First-principles data

At the GGA-PBE level, titanium-site hafnium (site 1 of 2) in C$_{3}$Si$_{2}$Ti in P3m1 (sublattice concentration 1/8) shows a calculated widest band gap in the vicinity of the Fermi level of 1.105 eV and a calculated highest occupied to lowest unoccupied eigenvalue gap of 1.105 eV.
According to GGA-PBEsol, Al$_{4}$As$_{3}$Ga$_{4}$Sb$_{5}$ in P1 has a calculated highest occupied to lowest unoccupied eigenvalue gap of 0.021 eV.
According to TPSS, the (111) face of FeH$_{6}$Sr$_{2}$ in Fm$\bar{3}$m (17.2 Å thick) (remark: doubtful) has an ionisation energy of 2.4 eV.
According to GGA-PBE, the (11-20) surface of Ga2Al2As3Sb in R3m (8.3 Å film) has a surface energy per unit area of 0.5 J/m2.
According to GGA-PBE, the (010) face of MgO$_{3}$Zn$_{2}$ in Imm2 (14.5 Å thick) has a conduction band minimum below the vacuum level of 4.6 eV.
At the SevenNet-l3i5 (machine-learned potential) level, CNNbZr in P3m1 shows a volume per atom of 12 Å^3/atom.
At the DFT-LDA level, Hf5CP2N2 in Cm (remark: doubtful: it includes the strain energy of another functional's geometry) shows an alloy formation enthalpy from the I4/m parent compounds Hf$_{5}$CN$_{4}$ and Hf$_{5}$CP$_{4}$ of 204.7 meV per atom.
At the PBE+D3(BJ) level, Sb substituting for Hf in HfTiS4 in P-3m1 (11.1% Sb) (remark: doubtful: the moment doesn't fit the electron count, so bands are partly filled on this k-mesh) shows a net spin magnetisation per cell of 0.556 μ_B and a max. atomic spin moment m$_{s}$ of 0.074 μ_B.
According to GGA-PBEsol, a sheet of HSi$_{3}$ (outermost H replaced by Cl) has an ionisation energy of 5.7 eV.
At the r²SCAN level, Al$_{2}$CoMn in P4/mmm (remark: doubtful) shows a magnetic moment of 0.5 μ_B/atom.
According to GGA-PBE, the (11$\bar{2}$0) face of N$_{4}$NbSc$_{2}$Ta in P$\bar{6}$m2 (6.2 Å thick) has a vacuum work function of 3.3 eV.
At the GGA-PBEsol level, BNi$_{5}$Si$_{2}$Ti in Amm2 (remark: doubtful: the cell and its end members may not have kept one structure) shows an alloy formation enthalpy from the P$\bar{6}$2m parent compounds Ti$_{6}$BSi$_{2}$ and Ni$_{6}$BSi$_{2}$ of 64.39 meV per atom.